DFT results

According to PBEsol, YAgAl4Ge2 (space group R-3m, no. 166) has a bulk modulus B0 of 84 GPa.

According to MS0, tin replacing silicon (Sn(Si)) in V6RhSi (space group Pm-3, no. 200) (1/4 substitution) (remark: doubtful: it includes the strain energy of another functional's geometry) has a substitution energy E_sub of 1.1 eV.

At the PBEsol level, NaCrF6 (001) (space group Fm-3m, no. 225) (film 12.2 angstroms in thickness) shows a N(E) within ~0.2 eV of EF of 0.966 states/eV per atom, a spin polarisation in the vicinity of the Fermi level of 100 % and a largest local magnetic moment (spin contribution) of 0.927 Bohr magnetons.

According to HSEsol, Ba2Pt6GeAs (11-20) (space group R-3m, no. 166) (film 6.7 angstroms in thickness) has a theoretical band gap of 0.0 eV.

According to PBEsol, Ta (space group P63/mmc, no. 194) has a N(E) within ~0.4 eV of EF of 0.718 states/eV per atom.

At the mBEEF level, D022 WNi3 (100) (film 8.9 angstroms in thickness) (remark: doubtful: it includes the strain energy of another functional's geometry) shows a surface energy γ of 2.9 J m-2.

According to PBEsol, a neutral copper vacancy (VCu) in Y2MnCuC (space group P4/mmm, no. 123) (pure-element reservoirs, 30-atom supercell) (remark: not the ground state) has an E_form of 0.9 eV.

According to r²SCAN+rVV10, Cu3Ge (10-11) (space group P63/mmc, no. 194) (film 12.2 angstroms in thickness) has a work function Φ of 4.6 eV. In experiments on Cu3Ge (Pmmn), the work function is 4.47 eV (epitaxial film on sapphire, average value, Kelvin probe force microscopy).

According to PBEsol, ScPtAgIn (110) (space group F-43m, no. 216) (film 4.7 angstroms in thickness) has a work function Φ of 4.1 eV.

According to r²SCAN, Hf2Ni2Sn (space group P42/mnm, no. 136) has a formation enthalpy of -0.6 eV atom⁻¹.

At the HSE06 level, gallium replacing carbon (GaC) (site 1 of 2) in K3ReC4N4O2 (space group P-1, no. 2) (1/8 substitution) (remark: doubtful: two programs disagree under PBEsol) shows a theoretical maximum gap around the Fermi energy of 2.351 eV.

According to PET-MAD-S 1.6 (machine-learned potential), tin replacing vanadium (Sn(V)) in V2W3N5 (space group P-6m2, no. 187) (1/8 substitution) has a substitution energy E_sub of 5.8 eV.

According to r²SCAN, YScSe2 (11-20) (space group R3m, no. 160) (film 5.7 angstroms in thickness) has a work function Φ of 3.1 eV.

According to mBEEF, YScVAsO8 (space group I-4m2, no. 119) has a mean atomic volume of 13 Å^3/atom.

At the HSE06 level, Pd8InAl2 (100) (space group C2/m, no. 12) (film 6.4 angstroms in thickness) shows a theoretical band gap of 0.0 eV.

According to PBEsol, a (001) slab of TiPd2 (around 9 Å in thickness) has a cell parameter a of 3.225 angstrom, an avg. NN distance rNN of 2.648 angstrom and a vertical distance between the top and bottom atoms of 6.977 angstrom.